Simulation summary

Task: estimate the rVV10 result for ZrAg (R-3m).
Answer: density of states within about 0.2 eV of the Fermi level 1.146 states/eV per atom, mean Fermi velocity 3.788 10⁵ m/s and energy relative to the P4/nmm structure 220.4 meV/atom

Q: What does r2SCAN give for ScTaB2 (Pmn2_1)?
A: The density of states within about 0.2 eV of the Fermi level is 0.482 states/eV per atom.

Task: estimate the r2SCAN result for Ta3Mo3N4 (P4mm) (+1% uniaxial strain along [110]).
Answer: density of states within about 0.2 eV of the Fermi level 0.315 states/eV per atom, energy relative to the unstrained cell 2.189 meV/atom and uniaxial stress, positive in tension 5.941 GPa

Q: What does PW91 give for Al2GaSbAs2 (Immm) (at 2 GPa)?
A: The density of states within about 0.2 eV of the Fermi level is 0.383 states/eV per atom.

Task: estimate the PBEsol+SOC result for CdSbSnBr (Pmmn).
Answer: density of states within about 0.2 eV of the Fermi level 0.286 states/eV per atom

Task: estimate the revPBE result for VNbS4 (Cmmm) (remark: doubtful: a missing or small moment may come from starting with too little spin, or none).
Answer: density of states within about 0.2 eV of the Fermi level 0.719 states/eV per atom

Task: estimate the revTPSS result for Nb2AsP (Imm2) (-2.25% biaxial strain in the (001) plane, other dimensions held).
Answer: density of states within about 0.2 eV of the Fermi level 0.167 states/eV per atom

Task: estimate the MS2 result for TaRuIrCo (Pmmm).
Answer: density of states within about 0.2 eV of the Fermi level 0.741 states/eV per atom and mean Fermi velocity 4.035 10⁵ m/s